DFT results

Calculations on Co<sub>3</sub>Pd (space group No. 139) with DFT-r2SCAN yield an average imaginary part of the interband relative permittivity (800–2500 nm) of 38.
Calculations on CsRbKH3 (space group P2_1/m) with r2SCAN+rVV10 yield an energy separation ΔE to the next valence band of 0.09 eV.